Calculated properties

At the r²SCAN level, PbSc2B2O7 in R32, #155 (-1% [0001] uniaxial strain) shows a lattice parameter a of 5.191 Å, a lattice parameter c of 25.89 Å, a mass per unit volume of 3.551 g/cc, a mean nearest-neighbor separation of 1.606 Å, a distance from lead to the closest atom in its first coordination shell of 2.587 Å and a longest Pb bond length in the first coordination shell of 2.587 Å.